## Al with 0.3% Ca, 200 nm grains and Σ5(310) boundaries
PBE results
energy change on segregation: -1.51 eV